Simulation summary

We ran HSE06 on r2SCAN geometries on an O atom (bonded to 1 Ga and 2 Zn; 2.56 Å from the defect) at interstitial H (charge -1; as H on metal; nearest metals Ga at 1.6 Å, Zn at 1.8 Å, Zn at 2.5 Å, Ga at 2.6 Å and Zn at 2.7 Å) in amorphous InGaZnO4 (cooled at 3 K/ps) (remark: such values missed their lab check; a learned potential made the glass; usually not the lowest form at this charge; the sign means little, as η is near 1) and found that its ¹⁷O quadrupole coupling constant (C_Q) is -3.45 MHz.